According to LDA, wurtzite GaN with Be on 16.7% of the cation sites and Hf on 16.7% of the cation sites (stress-free, one quasi-random Ga32Be8Hf8N48 cell) (remark: not checked against measurements) has a low-frequency dielectric constant for E ⊥ c, clamped cell of 11.15 and a static dielectric constant parallel to c at constant strain, ε_∥^S of 15.04.

At the HSE06 level, wurtzite GaN alloyed with Ca and Nb at 8.33% and 4.17% of the cation sites, respectively (zero external stress, random alloy modelled by one Ga42Ca4Nb2N48 SQS) (remark: not checked against measurements) shows a low-frequency dielectric constant for E ⊥ c, clamped cell of 10.06 and a static dielectric constant parallel to c at constant strain, ε_∥^S of 11.30.

At the r2SCAN level, wurtzite ZnO with yttrium substituted on 4.17% of cation sites and a compensating cation-vacancy concentration of 2.08% of cation sites (zero external stress, random alloy modelled by one Zn45Y2O48 SQS) (remark: not checked against measurements) shows a low-frequency dielectric constant for E ⊥ c, clamped cell of 9.38 and a static dielectric constant parallel to c at constant strain, ε_∥^S of 10.29.